DFT results

RuNiCu2 (R3m, rhombohedral) / PW91 (remark: doubtful: it includes the strain energy of another functional's geometry) / ΔEf: 0.13 eV per atom
Na2CoSn2O6 (Fdd2, orthorhombic) / PBE+U / net magnetic moment μ: 0.27 μB/atom
VCrSe2 (C2/m, monoclinic) / DFT-PBE / net magnetic moment μ: 0.00 μB/atom
calcium nitride hydride (P-3m1, trigonal), +4.5% shear deformation between [11-20] and [1-100] / PW91 / minimum optical phonon frequency ω_min at the Γ point (imaginary modes negative): 176.2 cm^-1